Simulation summary

(001) VNiGe surface (space group P2_1/m, no. 11), film thickness 20.1 Å
functional: r2SCAN meta-GGA
surface energy: 2.8 J/m2

ordered Sc2S0.5Te2.5 (space group P-1, no. 2)
functional: DFT (PBEsol)
density of states within about 0.4 eV of the Fermi level: 0.326 states/eV per atom

Bi2Al4O9 (space group Pbam, no. 55)
functional: WC
remark: doubtful: it includes the strain energy of another functional's geometry
formation energy: -2.5 eV/atom

(110) V8Ru surface (space group I4/mmm, no. 139), film thickness 6.3 Å
functional: WC
theoretical band gap: 0.0 eV

BaSeP2O8 (space group C2/m, no. 12)
functional: HSE06 hybrid DFT
remark: doubtful
hole mass (harmonic mean over directions): 2.679 m_e

ZrTe (space group P-6m2, no. 187), iodine incorporated on the tellurium sublattice, 1 in every 18 substituted
functional: DFT (PBEsol)
substitution energy: 1.1 eV

NiGeO3 (space group R-3), (0001) surface, 18.2 Å film
functional: HSE06 hybrid DFT
largest spin moment on one atom: 1.746 μB

Ag4TeO4S (space group P213), Fe substituting for Ag (6-fold site), 1 in 16
functional: CAM-B3LYP
net spin moment of the cell: 3 μB
largest spin moment on one atom: 3.447 μB

Pt2CuAl2 (space group P4/mbm), neutral Al vacancy, 30-atom cell
functional: OFR2
density of states within about 0.4 eV of the Fermi level: 0.261 states/eV per atom

CaY2Zn2 (space group P4/mbm)
functional: HISS
theoretical band gap: 0.0 eV

Ge7C (space group R3m, no. 160), neutral carbon vacancy, -1.6% biaxial strain in the (111) plane, 32-atom supercell
functional: GFN1-xTB (tight binding)
remark: doubtful: it relaxed to a cell whose proportions differ from the given one's by over 8%
density of states within about 0.4 eV of the Fermi level: 0.398 states/eV per atom

B2 NiMn (space group Pm-3m, no. 221), hafnium incorporated on the nickel sublattice, 1 in every 16 substituted
functional: r²SCAN+rVV10
remark: doubtful: it includes the strain energy of another functional's geometry
substitution energy: 1.6 eV